According to transition-state theory on optB88-vdW//r2SCAN+rVV10, MoCl5 adsorbed on chlorine-functionalized SiO2(101) in the α-cristobalite phase with 4.9 Cl per nm² (1.63 nm² supercell) (remark: not checked against measurements) has a log10 of the rate constant of molecular desorption in s⁻¹ (150 °C) of 11.9 and a log10 of the rate constant of molecular desorption in s⁻¹ (250 °C) of 12.9.
According to transition-state theory on optB88-vdW//r2SCAN+rVV10, the reaction O-[C6H11]* + HfCl4 → O-HfCl3* + [C6H11]Cl at a full inhibitor layer of 3-hexyne (bound by hexyne + H* → C6H11*; 3.1 per nm²), less one molecule per cell, on TiN(111) surface with a full O monolayer at bulk-continuation N sites, one in three O present as O-H (1.62 nm² periodic slab, gas held at 10 Pa) (remark: not checked against measurements; from a constrained structure, not a true saddle; with estimated vibrations) has a log10 of the rate constant of the reaction from the adsorbed state in s⁻¹ (250 °C) of -24.4.
At the transition-state theory on r2SCAN+rVV10 level, the reaction C6H9* + H2 → hexyne + H* at a full inhibitor layer of 3-hexyne (bound by hexyne → C6H9* + ½ H2; 3.0 per nm²) on clean Pt(111) (1.67 nm² periodic slab, gas held at 10 Pa) (remark: this method missed its lab check on layers' densities and losses) shows a log10 of the rate constant of desorption of the gaseous product in s⁻¹ (250 °C) of -2.3 and a log10 of the reaction probability per collision (250 °C) of -10.7.
According to rev-vdW-DF2//r2SCAN+rVV10, the reaction C4H10O3P* + H2O → BuPO3H2 + OH* at a full inhibitor layer of butylphosphonic acid (bound by BuPO3H2 → PC4H10O3* + H*; 3.8 per nm²) on clean C54-TiSi2(001) (1.57 nm² supercell) (remark: r2SCAN+rVV10 missed its lab check on layers' densities and losses; includes a rearrangement of the surface; the saddle may be that of another motion; the slab has a lower form) has an activation barrier (from the adsorbed state) of 0.89 eV.
According to r2SCAN+rVV10, RuO4 adsorbed on a full inhibitor layer of butanoic acid (bound by nPrCOOH → C4H7O2* + ½ H2; 6.3 per nm²), less one molecule per cell, on clean Ru(0001) (1.57 nm² supercell) (remark: not checked against measurements; it binds more strongly between the inhibitors; the adsorbed precursor is ionized, so this holds only at about one per cell) has a molecular adsorption energy (negative if bound) of -1.02 eV.
At the HSE06-D3(BJ)//r2SCAN+rVV10 level, HfCl4 adsorbed on a full inhibitor layer of ethanol (bound by EtOH + OH* → C2H5O* + H2O; 3.4 per nm²) on amorphous MoO3 with 4.1 OH per nm² (a model of molybdenum's native oxide) (1.46 nm² cell) (remark: not checked against measurements; one patch of a glass that a learned potential made) shows a molecular adsorption energy (negative if bound) of -1.66 eV.
At the rev-vdW-DF2//r2SCAN+rVV10 level, the reaction [C4H7O]* + MoCl5 → Cl* + [C4H7O]MoCl4* at a full inhibitor layer of butanal (bound by butanal → C4H7O* + ½ H2; 6.1 per nm²), less one molecule per cell, on clean Co(0001) (1.47 nm² supercell) (remark: not checked against measurements; the reference layer relaxed to a lower form; the top may be a constrained point on the way into the layer) shows a transition-state energy (relative to the separated reactants) of 0.01 eV.
At the transition-state theory on rev-vdW-DF2//r2SCAN+rVV10 level, the reaction N-H* + Ru(C6H6)(chd) → N-Ru(chd)(C6H6·H)* (Ru(C6H6)(chd) = (benzene)(1,3-cyclohexadiene)ruthenium) on OH- and NH-terminated β-Si3N4(0001) (6.0 OH/nm², 6.0 NH/nm²) (1.50 nm² periodic slab, gas held at 10 Pa) (remark: this method missed its lab check on sticking probabilities; a lower path may exist; a structure isn't fully relaxed; other bonds change too; the saddle may be that of another motion; the slab has a lower form; with estimated vibrations) shows a log10 of the rate constant of the reaction from the adsorbed state in s⁻¹ (250 °C) of -19.7.
According to transition-state theory on optB88-vdW//r2SCAN+rVV10, tetrakis(dimethylamido)zirconium adsorbed on a full inhibitor layer of butanethiol (bound by BuSH + OH* → C4H9S* + H2O; 3.0 per nm²), less one molecule per cell, on hydroxylated monoclinic ZrO2(-111), with 4.5 bridging OH per nm² (1.33 nm² cell, gas at 10 Pa) (remark: not checked against measurements; it binds more strongly between the inhibitors; with estimated vibrations) has a log10 of the equilibrium fractional coverage by the intact molecule, ignoring reactions (250 °C) of -6.7.
According to rev-vdW-DF2//r2SCAN+rVV10, the reaction [Cl]* + Hf(NMe2)4 → NMe2* + [Cl]Hf(NMe2)3 (Hf(NMe2)4 = tetrakis(dimethylamido)hafnium) at a full inhibitor layer of dichlorodimethylsilane (bound by SiMe2Cl2 → SiC2H6* + 2 Cl*; 2.0 per nm²) on clean W(110) (1.48 nm² supercell) (remark: not checked against measurements) has a reaction energy (from the separated reactants to the adsorbed products) of -0.59 eV and a reaction energy (from the separated reactants to the separated products) of -0.17 eV.
According to transition-state theory on ωB97M-V//r2SCAN+rVV10, the reaction Ru(dmbd)(CO)2* + H2 → Ru(dmbd)(CO)(H2)* + CO on Si(100)-(2×1), with one H on each dimer atom, carrying the product of Ru(dmbd)(CO)3 → Ru(dmbd)(CO)2* + CO (1.18 nm² periodic slab, gas held at 10 Pa) (remark: not checked against measurements; other bonds change too) has a log10 of the rate constant of the reaction from the adsorbed state in s⁻¹ (250 °C) of -4.0.
At the ωB97M-V//r2SCAN+rVV10 level, the reaction [C2H5O]* + Hf(MeCp)2Me(OMe) → Me* + [C2H5O]Hf(MeCp)2(OMe) (Hf(MeCp)2Me(OMe) = methoxo(methyl)bis(methylcyclopentadienyl)hafnium) at a full inhibitor layer of ethanol (bound by EtOH + OH* → C2H5O* + H2O; 5.9 per nm²), less one molecule per cell, on amorphous HfO2 with 6.7 OH/nm² (1.19 nm² supercell) (remark: not checked against measurements; one patch of a glass that a learned potential made) shows a reaction energy (from the separated reactants to the adsorbed products) of -0.84 eV and a reaction energy (from the separated reactants to the separated products) of 0.36 eV.